Crystal; System; Theory; Remark; Result
gaseous CoF2; name: cobalt difluoride; B2GP-PLYP-D3(BJ)//ωB97X-D3(BJ); not checked against measurements; "vertical ionization energy 11.58 eV; adiabatic ionization energy 11.34 eV"
gaseous ScMe3; name: trimethylscandium; PBE0-D3(BJ)//ωB97X-D3(BJ); not checked against measurements; "vertical ionization energy 8.58 eV; adiabatic ionization energy 7.99 eV; vertical electron affinity 0.50 eV; adiabatic electron affinity 0.68 eV; anion vertical detachment energy 0.79 eV"